Computed values

With r2SCAN+rVV10, we obtain for rhombohedral LiGeBr$_{3}$ (R3c, rhombohedral) a formation enthalpy of -1.0 eV per atom.
With DFT-r2SCAN, we obtain for rhombohedral HgGaAsS (R3m, rhombohedral) a formation enthalpy of -0.4 eV per atom.
With r2SCAN+rVV10, we obtain for trigonal BaHg$_{2}$I$_{2}$ (P$\bar{3}$m1, trigonal) a formation enthalpy of -1.1 eV per atom.
With DFT-r2SCAN, we obtain for orthorhombic Cs$_{3}$BaF$_{5}$ (Amm2, orthorhombic) a formation enthalpy of -3.2 eV per atom.
With r2SCAN+rVV10, we obtain for LiSbN2 (Pmc21) a formation enthalpy of -0.1 eV per atom.
With DFT-r2SCAN, we obtain for trigonal CsScMo$_{2}$O$_{8}$ (cesium scandium molybdate) (P$\bar{3}$m1, trigonal) a formation enthalpy of -2.6 eV per atom.
Calculations on tetragonal Ti$_{3}$NiH (P4$_{2}$/mmc, tetragonal) with DFT-r2SCAN yield a formation enthalpy of -0.2 eV per atom.
Calculations on rhombohedral Y(NH$_{2}$)$_{3}$ (yttrium amide) (R3c, rhombohedral) with r2SCAN+D3 yield a formation enthalpy of -0.7 eV per atom.
With DFT-r2SCAN, we obtain for orthorhombic K$_{2}$Li(SCN)$_{3}$ (Pna2$_{1}$, orthorhombic) a formation enthalpy of -0.5 eV per atom.
Calculations on rhombohedral SnGeO$_{3}$ (R$\bar{3}$, rhombohedral) with rev-vdW-DF2 yield a formation enthalpy of -1.6 eV per atom.
Calculations on PbBi2Po4 (R-3m) with optB86b-vdW yield a formation enthalpy of -0.2 eV per atom.
Calculations on tetragonal MgOsSi (P4/nmm, tetragonal) with DFT-r2SCAN yield a formation enthalpy of -0.3 eV per atom.
Calculations on orthorhombic K$_{3}$InSbAs (Pmc2$_{1}$, orthorhombic) with DFT-r2SCAN yield a formation enthalpy of -0.6 eV per atom.
Calculations on NaMgPO4 (I-4) with DFT-r2SCAN yield a formation enthalpy of -2.7 eV per atom.
In experiments on Tl5Se2Cl (phase not stated), the formation enthalpy is -421.6 kJ/mol (298 K, EMF). With r2SCAN+rVV10, we obtain for tetragonal Tl$_{5}$Se$_{2}$Cl (P4/ncc, tetragonal) a formation enthalpy of -0.6 eV per atom.
With r2SCANh, we obtain for monoclinic K$_{4}$HfTiO$_{6}$ (Cm, monoclinic) a formation enthalpy of -2.7 eV per atom.
Calculations on trigonal InGaSeS (P$\bar{3}$m1, trigonal) with rev-vdW-DF2 yield a formation enthalpy of -0.5 eV per atom.
With r2SCAN+rVV10, we obtain for tetragonal HgZnGeSe$_{4}$ (I$\bar{4}$, tetragonal) a formation enthalpy of -0.4 eV per atom.
Calculations on SrSb2SeF (I4/mmm) with r2SCAN+rVV10 yield a formation enthalpy of -1.8 eV per atom.
With r2SCAN+U, we obtain for tetragonal Li$_{5}$VOF$_{5}$ (P4/mmm, tetragonal) a formation enthalpy of -3.0 eV per atom.
With r2SCAN+rVV10, we obtain for cubic Cs$_{3}$PtF (Pm$\bar{3}$m, cubic) a formation enthalpy of -1.2 eV per atom.
In experiments on CdS (P63mc), the formation enthalpy is -161.9 kJ/mol, or -0.839 eV/atom (greenockite, 298.15 K). Calculations on wurtzite cadmium sulfide with HSE06+D3 yield a formation enthalpy of -0.7 eV per atom.
Calculations on Y2GeI2 (R-3m) with r2SCAN+rVV10 yield a formation enthalpy of -1.4 eV per atom.
With r2SCAN+rVV10, we obtain for tetragonal Cs$_{2}$H(SH) (I4/m, tetragonal) a formation enthalpy of -0.7 eV per atom.
With DFT-r2SCAN, we obtain for tetragonal CsLiCl$_{2}$ (P4/nmm, tetragonal) a formation enthalpy of -2.2 eV per atom.
Calculations on cubic SrIrAs (P2$_{1}$3, cubic) with DFT-r2SCAN yield a formation enthalpy of -0.9 eV per atom.
With r2SCAN+rVV10, we obtain for monoclinic Pb$_{2}$BrCl$_{3}$ (P2$_{1}$/m, monoclinic) a formation enthalpy of -1.4 eV per atom.
Calculations on orthorhombic Ti$_{5}$TaGeSb (Pmm2, orthorhombic) with DFT-r2SCAN yield a formation enthalpy of -0.4 eV per atom.
With DFT-r2SCAN, we obtain for hexagonal Ca$_{3}$Ni$_{4}$As$_{4}$ (P$\bar{6}$m2, hexagonal) a formation enthalpy of -0.6 eV per atom.
With DFT-r2SCAN, we obtain for orthorhombic AgSeS (Pmn2$_{1}$, orthorhombic) a formation enthalpy of -0.1 eV per atom.
With DFT-r2SCAN, we obtain for HgSiO2 (Fd-3m) a formation enthalpy of -2.1 eV per atom.
With r2SCAN+rVV10, we obtain for tetragonal PbSn$_{2}$SeS$_{2}$ (I4/mmm, tetragonal) a formation enthalpy of -0.5 eV per atom.